Q: What does r2SCAN+rVV10 give for PuTeCl [P21/m]?
A: The largest spin moment within a sphere is 4.82 μB.

Task: estimate the DFT (r2SCAN) result for KAcPdO3 (potassium actinium palladium oxide) [C2/m].
Answer: hole mass (along b) 1.3 m_e and hole mass (at 2° from c) 9.6 m_e

Task: estimate the DFT (r2SCAN) result for ordered Ta0.5Nb0.5SiAs [P4mm].
Answer: volume 16.1 Å³ per atom

Q: What does r2SCAN+U give for RbPb2MoF8 (rubidium lead molybdenum fluoride) [P2/m]?
A: The electron mass (at 7° from a) is 0.67 m_e, the electron mass (at 7° from the normal to the ab plane) is 0.84 m_e and the electron mass (along b) is 1.3 m_e.

Q: What does r2SCAN+rVV10 give for RbNdTe4 (rubidium neodymium telluride) [P4/nbm]?
A: The bulk modulus is 30 GPa.

Q: What does r2SCAN shifted to the HSE06 gap give for FrCuF4 (francium copper fluoride) [P4/mbm]?
A: The refractive index at long wavelengths is 1.77, the electronic permittivity is 3.13, the refractive index at 589 nm is 1.85, the birefringence at long wavelengths is 0.080, the birefringence at 589 nm is 0.138 and the Abbe number is 11.

Q: What does r2SCAN+U give for Cs2LiMnO4 (cesium lithium manganese oxide) [Cmc21]?
A: The electron mass (along a) is 1.5 m_e.

Q: What does r2SCAN+U+rVV10 give for TlMnPdCl6 (thallium manganese palladium chloride) [P1]?
A: The volume is 26.9 Å³ per atom.

Q: What does DFT (r2SCAN) give for ErCuTe2O6Br [P21/c]?
A: The nearest neighbours (Te–O) is 1.87 Å, the nearest neighbours (Cu–O) is 1.90 Å, the nearest neighbours (Er–O) is 2.28 Å and the nearest neighbours (Cu–Br) is 3.00 Å.

Q: What does DFT (r2SCAN) give for ordered Ta0.5Nb0.5Sb2 [Cm]?
A: The theoretical band gap with spin-orbit coupling is 0.00 eV.

Q: What does DFT (r2SCAN) give for Sr6MgRu2O12 (strontium magnesium ruthenium oxide) [C2/m]?
A: The bulk over shear modulus is 1.73, the longitudinal sound speed is 6.36 km/s, the transverse sound speed is 3.63 km/s, the mean sound speed is 4.03 km/s, the Debye temperature is 501 K and the minimum lattice thermal conductivity is 1.3 W/(m K).

Task: estimate the DFT (r2SCAN) result for intermetallic NiRhSn4 [P4/mmm].
Answer: states at Fermi level with spin-orbit coupling 0.37 per eV per atom

Q: What does DFT (r2SCAN) give for Hf4Co7Ge6 (hafnium cobalt germanide) [Im-3m]?
A: The nearest neighbours (Co–Ge) is 2.42 Å and the nearest neighbours (Hf–Co) is 2.76 Å.

Task: estimate the DFT (r2SCAN) result for K2CaZn2O4 (potassium calcium zinc oxide) [C2/m].
Answer: electrons per atom (filled shells, K 3p) 6.0, band centre from the valence band top (filled shells, K 3p) -12.94 eV, electrons per atom (filled shells, Zn 3d) 9.9, band centre from the valence band top (filled shells, Zn 3d) -5.11 eV, electrons per atom (filled shells, O 2p) 5.4 and band centre from the valence band top (filled shells, O 2p) -1.70 eV

Q: What does DFT (r2SCAN) give for intermetallic Ag3Zn [P63/mmc]?
A: The reflectance (450 nm) is 80 %, the reflectance (550 nm) is 92 %, the reflectance (633 nm) is 92 % and the reflectance (650 nm) is 92 %.

Task: estimate the DFT (r2SCAN) result for intermetallic SrNi2Rh [R3m].
Answer: magnetisation 0.25 T and spin polarisation at Fermi level -35 %